* ordered Ba0.5Sr0.5Te in R3m: PBEsol polycrystalline P-wave velocity 3.329 km s⁻¹, v_t (polycrystal) 1.855 km s⁻¹, Debye temperature from elastic wave velocities 181.4 K